Simulation summary

As on O's site in monoclinic ZrO2 [P21/c] (charge 0, spin 1/2, on the O site with 3 Zr at a mean 2.09 Å, about C1 symmetry, nucleus: Zr with 6 O at 2.07 to 2.29 Å and 1 As at 2.53 Å, 2.53 Å from the atom with the most spin) was studied in PBEsol on HSE06 geometries (remark: this charge is never the stable one; the isotropic part lacks core polarization), where its ⁹¹Zr anisotropic hyperfine coupling constant b (A∥ = a + 2b) equals -8.60 MHz.